First-principles data

According to DFT (PBEsol), Sn substituting for Al in Ti3Co4Al (space group P4/mmm) (1 in 4) has an electronic density of states near the Fermi level (within about 0.4 eV) of 0.884 states/eV per atom, a spin polarisation near the Fermi level of 16.78 %, a total magnetic moment per cell of 10.95 μB and a maximum local spin moment of 0.775 μB.
At the DFT (r2SCAN) level, the (0 1 0) facet of Te3 Tl2 (space group C2/c, No. 15) (film thickness 6.5 Å) shows an E_vac − E_VBM of 4.67 eV.